{"formula": "CsInCl2F2", "sg": "P4/mmm", "xc": "r²SCAN+rVV10 shifted to the HSE06 gap", "refractive index at 589 nm (across c)": 1.61, "refractive index at 589 nm (along c)": 1.70}
{"formula": "Sr2BiV3O11", "sg": "P-1", "xc": "r²SCAN shifted to the HSE06 gap", "refractive index at 589 nm (at 32° from c)": 2.09, "refractive index at 589 nm (at 24° from a)": 2.12, "refractive index at 589 nm (at 25° from b)": 2.18}
{"formula": "AgPb2PuO6", "sg": "R3", "xc": "r²SCAN shifted to the HSE06 gap", "refractive index at 589 nm (across c)": 3.05, "refractive index at 589 nm (along c)": 2.97}
{"formula": "Na2Co(CO3)(SO4)", "sg": "P21", "xc": "r²SCAN+U shifted to the HSE06 gap", "refractive index at 589 nm (along b)": 1.52, "refractive index at 589 nm (nearly perpendicular to the bc plane)": 1.57, "refractive index at 589 nm (at 7° from c)": 1.62}
{"formula": "C15H17NO4", "sg": "P-1", "xc": "r²SCAN+rVV10 shifted to the HSE06 gap", "refractive index at 589 nm (at 51° from c)": 1.68, "refractive index at 589 nm (at 19° from a)": 1.79, "refractive index at 589 nm (at 42° from c)": 1.94}
{"formula": "Ag2NiTi2S6", "sg": "P-31m", "xc": "r²SCAN shifted to the HSE06 gap", "refractive index at 589 nm (across c)": 3.59, "refractive index at 589 nm (along c)": 4.55}
{"formula": "LiAgUBr6", "sg": "Pnn2", "xc": "r²SCAN+U shifted to the HSE06 gap", "refractive index at 589 nm (along a)": 2.03, "refractive index at 589 nm (along b)": 2.03, "refractive index at 589 nm (along c)": 2.05}
{"formula": "K3(B12H12)I", "sg": "R-3m", "xc": "r²SCAN shifted to the HSE06 gap", "refractive index at 589 nm (across c)": 1.82, "refractive index at 589 nm (along c)": 1.81}